Calculated properties

O vacancy with one H inside, in amorphous InAlO (cation ratio In:Al = 2:1), mean over sites | r²SCAN (remark: a learned potential made the glass; not checked against measurements; in r2SCAN it would probably ionise first at some sites) | lowest single-hop barrier (charge +1, H moves among the metals): 1.24 eV